Calculated properties

compound	space group	system	theory	result	expt.
hexagonal VMnGaC	#187	-	PBEsol	calculated bandgap energy 0.00 eV	-
cubic CuTi	#221	lattice parameters set to CuHf values	PBEsol	electronic DOS in a window of about ±0.2 eV centered on the Fermi energy 0.868 states/eV per atom; avg. Fermi velocity v_F 2.820 10⁵ m/s; electron spin polarization in an energy window around E_F 1.92 %; VRH shear modulus G 32.87 GPa; polycrystalline Young's modulus (Hill) 85.31 GPa; elastic tensor component C11 95.58 GPa	unstrained CuTi (amorphous): Young's modulus 96.7 GPa (293 K)